Task: estimate the HSE06 at r2SCAN's lattice result for a complex of beryllium incorporated on the gallium sublattice and a vacancy on the antimony sublattice in GaSb (gallium antimonide) (charge +2, C3v symmetry).
Answer: mean Be–Sb distance over 3 neighbors of the defect Be atom in a 64-site cell with one k-point 2.410 Å